Calculated properties

HZO (P-4m2, no. 115), hydrogen at an interstitial site (H(i)), Δμ at the growth limit of lowest defect ΔHf by r2SCAN with HSE06 band edges -> ΔEf(q = +1) with the Fermi energy at the VBM -1.70 eV, ΔEf(q = -1) with the Fermi energy at the VBM 6.21 eV
WZ gallium arsenide, germanium substitutional on arsenic (GeAs), Δμ at the growth limit of lowest defect ΔHf by r2SCAN with HSE06 band edges -> ΔEf(q = 0) with the Fermi energy at the VBM 0.68 eV, ΔEf(q = -1) with the Fermi energy at the VBM 0.72 eV
indium(III) selenide (Cc, no. 9), zinc substitutional on indium (ZnIn), 4a site (0.03, 0.26, 0.5), most favorable growth conditions for the defect by r2SCAN+rVV10 with HSE06 band edges (remark: further charges may be stable) -> ΔEf(q = 0) with the Fermi energy at the VBM 1.14 eV, ΔEf(q = -1) with the Fermi energy at the VBM 1.36 eV
P2S6Zn (C2/c, no. 15), antisite sulfur on the zinc sublattice (SZn), Δμ at the growth limit of lowest defect ΔHf by r2SCAN with HSE06 band edges (remark: further charges may be stable) -> ΔEf(q = +1) with the Fermi energy at the VBM 1.07 eV, ΔEf(q = 0) with the Fermi energy at the VBM 1.17 eV, ΔEf(q = -1) with the Fermi energy at the VBM 3.01 eV, ΔEf(q = -2) with the Fermi energy at the VBM 5.18 eV
Cd2P3SbSn2 (C2, no. 5), nickel substitutional on tin (NiSn), Δμ at the growth limit of lowest defect ΔHf by r2SCAN+rVV10 with HSE06 band edges -> ΔEf(q = 0) with the Fermi energy at the VBM 2.15 eV, ΔEf(q = -1) with the Fermi energy at the VBM 2.49 eV, ΔEf(q = -2) with the Fermi energy at the VBM 3.29 eV, ΔEf(q = -3) with the Fermi energy at the VBM 4.73 eV
SrMgSbF (P4/nmm), Li on Mg's site, in the growth that favours it most by r2SCAN with HSE06 band edges -> ΔEf(q = 0) with the Fermi energy at the VBM 0.74 eV, ΔEf(q = -1) with the Fermi energy at the VBM 0.78 eV
RbS2Sb (P-1, no. 2), sulfur interstitial (S(i)), Δμ at the growth limit of lowest defect ΔHf by r2SCAN+rVV10 with HSE06 band edges (remark: further charges may be stable) -> ΔEf(q = +2) with the Fermi energy at the VBM -0.39 eV, ΔEf(q = +1) with the Fermi energy at the VBM 0.20 eV, ΔEf(q = 0) with the Fermi energy at the VBM 0.79 eV, ΔEf(q = -2) with the Fermi energy at the VBM 4.22 eV
gallium vanadate (Cmcm, no. 63), hydrogen at an interstitial site (H(i)), Δμ at the growth limit of lowest defect ΔHf by r2SCAN with HSE06 band edges -> ΔEf(q = +1) with the Fermi energy at the VBM -2.14 eV, ΔEf(q = 0) with the Fermi energy at the VBM 1.16 eV, ΔEf(q = -1) with the Fermi energy at the VBM 6.47 eV